Calculated properties

Compound; System; Method; Remark; Cation effective charge over the full polar displacement [e]
single-layer SnS-type Pb2STe with upper Pb/S and lower Pb/Te atoms; geometry optimization started from a polar phase; r2SCAN; not checked against measurements; 4.0